When gadolinium-doped zinc blende Al0.83Sc0.17N, 12.5 at.% on the cation sublattice (stress-free, one quasi-random Al34Sc8Gd6N48 cell) is calculated with r2SCAN+rVV10, the ECN(Al) is 4.0, the d_mean(Al), bond length is 1.915 angstrom, the ECN(Sc) is 4.0, the d_mean(Sc), bond length is 2.074 angstrom, the ECN(Gd) is 4.0 and the d_mean(Gd), bond length is 2.232 angstrom.